crystal, symmetry, method, remark, CBM effective mass [m0]
CaLi2GeSe2S2, Fmm2, AM05, -, 0.41
BiCd2YO6, R3, HISS, -, 0.33
SiCN2, Pmn21, AM05, -, 0.62
potassium nitrite (KNO2), Amm2, r²SCAN, doubtful, 2.84
aluminum niobate (AlNbO4), P21212, MS1, doubtful, 1.34
Cd3MgTe3Se, R3m, PBEsol, -, 0.09
MgKPCl6, P312, r²SCAN, -, 1.69
Ag3K3P2, R-3m, r²SCAN, -, 0.31
Mg4Sr4Si3Ge, Pm, HSE06, -, 0.39
ordered K0.75Rb0.25F, Cmmm, LDA, -, 0.51
NaRbO, R-3m, r²SCAN, -, 0.40
TlKS, P3m1, HSE06, -, 0.29
Al2InP2As, P3m1, r²SCAN, -, 0.34
Al2ScCu3O6, C2/m, r²SCAN, -, 0.70
BSi2As, I-42d, MS2, -, 0.29
ordered Sn0.75Ge0.25Se, Cm, r2SCAN+rVV10, doubtful, 0.43